DFT results

rev-vdW-DF2 gives SiH3I on Si/Ti-terminated Ti5Si3(0001) (remark: this method missed its lab check; the program warned about an electronic state; an adsorbate has partly split) an adsorption energy (negative if bound) of -2.88 eV and a formation energy (against SiH4(g), HI(g) and H2(g)) of -3.53 eV. LC-ωPBE-D3(BJ)/SMD//B3LYP-D4 predicts that the oxidation of the Ge–Si bond in the SiGe cluster model Ge(SiH3)2(OH)-SiH3 by HO2⁻ in water (3 extra explicit H2O, [etchant] = 1 M, multistep oxidation pathway) (remark: this method missed its lab check) has a Gibbs energy of the product complex relative to the separated reactants (25 °C) of -434.3 kJ/mol. r2SCAN+rVV10 gives one NH3 molecule in Si40O40N18C10H14 model of amorphous SiOCN with 11 at.% hydrogen (at rest in the deepest energy well of a single cell, centered 2.4 Å from the closest atom of the undisturbed matrix, with a closest contact of 2.04 Å between H and O) (remark: the glass is a bond-switching model) a harmonic wavenumber of the guest with the glass held still (7th highest mode) of 800 cm-1, a harmonic wavenumber of the guest with the glass held still (8th highest mode) of 690 cm-1, a harmonic wavenumber of the guest with the glass held still (9th highest mode) of 320 cm-1, a harmonic wavenumber of the guest with the glass held still (10th highest mode) of 280 cm-1, a harmonic wavenumber of the guest with the glass held still (11th highest mode) of 190 cm-1 and a harmonic wavenumber of the guest with the glass held still (12th highest mode) of 120 cm-1. r2SCAN on r2SCAN+rVV10 geometries predicts that an unsupported 6-cation-layer Hf0.5Zr0.5O2 (001) slab cleaved from the tetragonal P42/nmc phase (hkl for a 3.6 × 3.6 × 5.2 Å cell, Hf/Zr planes alternating, 2 × (O → NH) per face per 26 Å²) (remark: not checked against measurements; it may have no barrier to the lower form; sensitive to the arrangement of H; only metastable) has a magnitude of the difference between its faces' vacuum levels of 0.00 eV. harmonic transition-state theory on rev-vdW-DF2 predicts that iodine transfer from adsorbed Al(CH3CH(CH2)CH3)I to the Al-terminated Al3Ti(110) surface leaving adsorbed Al(CH3CH(CH2)CH3) (remark: this method missed its lab check on barriers) has a log10 of the forward rate constant in s⁻¹ (200 °C) of 11.0, a log10 of the forward rate constant in s⁻¹ (300 °C) of 11.2, a log10 of the forward rate constant in s⁻¹ (400 °C) of 11.4 and a log10 of the backward rate constant in s⁻¹ (300 °C, per site at unit coverages) of 12.3. rev-vdW-DF2 gives CH2CH* → CH2* + CH* on Rh(211) (remark: not checked against measurements) a reaction energy (each species adsorbed separately) of -0.23 eV. LAK on r2SCAN geometries predicts that SnO2 (tetragonal, P42/mnm) with 2.08% Se occupancy of the O site (1.1×10²¹ cm⁻³) (periodic array of neutral dopants, at the undoped r2SCAN lattice, site symmetry m, no spin-orbit coupling) (remark: not checked against measurements; another form is close in energy, and other methods may prefer it) has a calculated mean energy of the Se p level in the gap (above the valence band edge) of 0.65 eV, a calculated bottom of the Se p level in the gap (above the valence band edge) of 0.63 eV, a calculated top of the Se p level in the gap (above the valence band edge) of 0.68 eV, a filling of the Se p level in the gap of 100 % and a share on Se of the Se p level in the gap of 45 %. r2SCAN meta-GGA predicts that a Mo-for-Al substitution (Mo_Al) in CuAl2 [I4/mcm] (structure: θ phase, supercell size: 96 sites) has a middle principal value of the elastic dipole tensor of -1.3 eV and a highest principal value of the elastic dipole tensor of -1.1 eV. r2SCAN+rVV10 predicts that a free-standing (011) slab of polar orthorhombic (Pca21) ZrO2 with 8 cation layers (polar c axis, coverage of 2 H2O per 38 Å² on each face) (remark: not checked against measurements; it may have no barrier to the lower form; only metastable) has a spacing between cation layers 1 and 2 (counted from the polarization's positive face) of 1.510 Å, a spacing between cation layers 2 and 3 (counted from the polarization's positive face) of 1.960 Å, a spacing between cation layers 3 and 4 (counted from the polarization's positive face) of 1.749 Å, a spacing between cation layers 4 and 5 (counted from the polarization's positive face) of 1.866 Å, a spacing between cation layers 5 and 6 (counted from the polarization's positive face) of 1.727 Å and a spacing between cation layers 6 and 7 (counted from the polarization's positive face) of 1.895 Å. r2SCAN+rVV10 predicts that a metal-ferroelectric-metal stack of (001)-oriented P4mm PbTiO3 and Al(001) electrodes at zero bias (17 cation planes thick, ending in TiO2, fcc Al strained to fit the film, abrupt single-domain model) (remark: not checked against measurements) has an out-of-plane strain in the film's middle (relative to the bulk at the same in-plane lattice) of -1.0 % and a mean out-of-plane polar cation-anion offset in the bulk of 0.41 Å. r2SCAN+rVV10 gives a single Cu adatom on W(110) with Co in a quarter of its top layer (remark: not checked against measurements; the added element's arrangement is assumed) a hopping diffusion barrier in the easiest direction of 0.473 eV. DD-RSH-CAM predicts that an Ag-for-Al substitution (Ag_Al) in corundum (Al2O3) (remark: less sure for a partly filled d or f shell; the host's gap may be too wide) has a transition level above valence band (+2/+1) of 1.61 eV, a transition level below conduction band (+2/+1) of 8.37 eV, a transition level above valence band (+1/0) of 2.03 eV, a transition level below conduction band (+1/0) of 7.95 eV, a transition level above valence band (0/-1) of 3.83 eV and a transition level below conduction band (0/-1) of 6.15 eV. DFT (PBEsol) gives CaAg [Cmcm] (remark: not checked against measurements) a squared Drude plasma energy (along a) of 18.7 eV², a squared Drude plasma energy (along b) of 19.7 eV² and a squared Drude plasma energy (along c) of 35.0 eV². r2SCAN+rVV10//rev-vdW-DF2 gives atomic F adsorbed on Ni-terminated δ-Ni2Si(100) (axes b < a < c) (remark: the same calculation in rev-vdW-DF2 missed its lab check) an adsorption energy (negative if bound) of -4.58 eV and a formation energy (against HF(g) and H2(g)) of -0.91 eV. optB88-vdW//r2SCAN+rVV10 gives the reaction InMe3 → InMe2* + Me* (InMe3 = trimethylindium) at a full inhibitor layer of butanethiol (bound by BuSH → C4H9S* + ½ H2; 5.9 per nm²), less one molecule per cell, on clean Mo(110) (lateral cell area: 1.54 nm²) (remark: not checked against measurements; other bonds change too; the inhibitors move aside, over an unknown barrier) a reaction energy (from the separated reactants to the adsorbed products) of -1.31 eV. BEEF-vdW on rescaled rev-vdW-DF2 geometries gives Si-substituted Ti(0001) (one host atom replaced in the top layer) (remark: the same calculation in rev-vdW-DF2 missed its lab check on pure metals; magnetic, but relaxed without spin) a substitution energy (Si taken from solid Si, Ti returned to solid Ti) of -2.02 eV and a segregation energy (from the like site 4.5 Å deep, negative if this site is favored) of -0.39 eV. DD-RSH-CAM predicts that Pb at a substitutional site (Pb_C) in diamond (C) (remark: not converged with the cell's size) has an emission width at 300 K (electron capture at charge +1) of 0.39 eV. r2SCAN ΔSCF on r2SCAN+rVV10 geometries gives a C atom (bonded to 3 C, and to Ru of the surface) of intact adsorbed Pt(MeCp)Me3 on bare, unpassivated (110) RuAl (surface coverage 1.00 nm⁻²) (remark: its lab check passed, but had no case like this; partly dissociated, with a bond stretched by over 18%; at best metastable, as a reacted form is lower) a core-level C 1s binding energy (from the Fermi level, calibrated to one measured line) of 284.18 eV. r2SCAN on r2SCAN+rVV10 geometries predicts that the reaction La-O + HF → La-F + H-O of one molecule with one La-O bond in amorphous LaAlO3 (at one 2.53 Å bond picked for a low transition state, with the attacked La bonded to 6 O, and the leaving O to 1 Al and 3 La at angles of 96°, 98° and 174° to the bond) (remark: the same calculation in r2SCAN+rVV10 missed its lab check on reaction energies; a learned potential made the glass; other bonds change too; the search is unsure in glasses with a metal; the molecule falls apart with no barrier; the attacked bond doesn't fully break) has a reaction energy (from the free gas and the empty glass, negative if favourable) of -1.89 eV. LC-ωPBE-D3(BJ)/SMD//B3LYP-D4 predicts that Al–O bond cleavage in Al(OH)2(H2O)-OAl(OH)2(H2O) (a cluster model of Al2O3) by OH⁻ in aqueous solution (hydrolysis in 1 M etchant with 3 extra explicit solvent waters) (remark: this method missed its lab check; the change with temperature is unreliable; the metal has fewer neighbors than in many solids, so may react far more easily than its film; the metal may hold too few waters; ωB97M-V's barriers on metals are below measured ones; forms with a further bridge, which can be much lower, were left out) has a log10 of the Eyring rate per bond in s⁻¹ (80 °C, 1 mol/L of etchant) of 8.5. r2SCAN+rVV10 gives tricarbonyl(trimethylenemethane)ruthenium adsorbed on a full inhibitor layer of bis(dimethylamino)dimethylsilane (bound by SiMe2(NMe2)2 → SiC4H12N* + C2H6N*; 1.1 per nm²) on pristine (100) surface of TiN (lateral cell area: 1.78 nm²) (remark: not checked against measurements; its electronic state is in doubt) a molecular adsorption energy (negative if bound) of -0.77 eV. r2SCAN-D4//ωB97X-D3(BJ) gives the gas-phase dissociative ionization e⁻ + SiCl3(OiPr) → SiCl2(OiPr)⁺ + Cl + 2 e⁻ (remark: not checked against measurements) a thermochemical threshold energy at 0 K of 11.84 eV. r2SCAN with HSE06 band edges + a polaron self-interaction correction predicts that a Mo-for-Ti substitution (Mo_Ti) in cubic SrTiO3 [Pm-3m] (remark: less sure for a partly filled d or f shell; a charge may not be stable; the host's gap is unsure) has a transition level above valence band (+2/+1) of 2.56 eV and a transition level below conduction band (+2/+1) of 0.77 eV. r2SCAN + Boltzmann transport with a constant relaxation time predicts that CaPtIn [Pnma] (r2SCAN structure, axes b < a < c) (remark: this method missed its lab check on Hall coefficients for a constant mean free path; so anisotropic that a polycrystal's value can lie far from the mean) has an ordinary weak-field Hall coefficient at 295 K (negative if electron-like) (field along a) of 5.15 ×10⁻¹⁰ m³/C, an ordinary weak-field Hall coefficient at 295 K (negative if electron-like) (field along b) of 0.022 ×10⁻¹⁰ m³/C, an ordinary weak-field Hall coefficient at 295 K (negative if electron-like) (field along c) of 2.11 ×10⁻¹⁰ m³/C and an ordinary weak-field Hall coefficient at 295 K (negative if electron-like) (averaged over directions) of 2.43 ×10⁻¹⁰ m³/C. rev-vdW-DF2//r2SCAN+rVV10 gives the reaction GaCl3(g) → GaCl2* + Cl* (dissociative adsorption; GaCl2 goes to the Si rest atom and Cl to the Si adatom) at an adatom and the nearest rest atom (bare Si and bare Si) on clean Si(111)-2×2 with adatoms (1.54 nm² cell) (remark: not checked against measurements) an adsorption energy before reaction (negative if bound) of -2.09 eV and a reaction energy (from the separated reactants to the product) of -2.37 eV. r2SCAN meta-GGA predicts that an In atom (bonded to 5 O; 3.55 Å from the defect) at an O vacancy (charge 0; the missing O was bonded to 1 In, 1 Ga and 2 Zn; nearest metals Zn at 1.7 Å, In at 1.7 Å, Ga at 2.0 Å, Zn at 2.4 Å and Zn at 3.5 Å) in a-InGaZnO (In:Ga:Zn = 2:1:3) (remark: not checked against measurements; a learned potential made the glass; it may ionize in a larger cell; includes a lasting rearrangement of the glass; with the core hole its sign may differ) has an initial-state In 1s binding-energy shift (relative to its element's mean in the defect-free film) of -0.47 eV and an initial-state In 1s binding-energy shift (relative to the same atom without the defect) of -0.49 eV. scalar-relativistic CCSD(T) gives the Be–Cl pair (neutral atoms, isolated) (lowest potential curve found, separated-atom asymptote set to zero) (remark: not checked against measurements) an interaction energy (0.3 Å apart) of 770.5 eV, an interaction energy (0.35 Å apart) of 541.6 eV, an interaction energy (0.4 Å apart) of 388.7 eV, an interaction energy (0.45 Å apart) of 285.0 eV, an interaction energy (0.5 Å apart) of 214.0 eV and an interaction energy (0.6 Å apart) of 129.5 eV. optB88-vdW on rev-vdW-DF2 geometries gives an ordered monolayer of the thiol C8H18S (R-SH → RS* + H*, R = octyl, H* on a surface anion) on bare (101) surface of anatase TiO2 (3.45 molecules/nm², 2 per cell) (remark: this kind of calculation missed its lab check; such changes were mostly too negative; protons moved, so the layer isn't quite the equation's product) a change in work function on coating (the step in the vacuum level, with no band bending) of -1.55 eV. r2SCAN+rVV10 gives HF on the unhydroxylated, clean rutile GeO2(110) slab (coverage 0.93 per nm², reacted: split into F (on Ge) and H (on O), 1 F-H bond opened) (remark: not checked against measurements; depends on the slab's thickness) a reactive adsorption energy from the gas (negative if exothermic) of -1.95 eV. ωB97M-V//ωB97X-D3(BJ) gives gaseous H2CS (name: thioformaldehyde) a change in the cation's energy on relaxing from the neutral's geometry of -0.01 eV and a change in the anion's energy on relaxing from the neutral's geometry of -0.19 eV. r2SCAN+rVV10 gives the (100)-oriented 180° domain wall in tetragonal PbTi0.750Zr0.250O3 (single random configuration of 180 sites) (remark: not checked against measurements) a wall energy of 166 mJ/m² and a mean barrier for the wall to move one step, held flat of 62 mJ/m². HSE06-D3(BJ)//r2SCAN+rVV10 gives the reaction AlH3* → Al vacancy + AlH3(g) at a top Al atom (originally bonded to 5 F) on alpha-AlF3 (01-12), 5-fold coordinated site (lateral cell area of 1.92 nm²) (remark: not checked against measurements) a desorption energy of the etch product of 3.78 eV.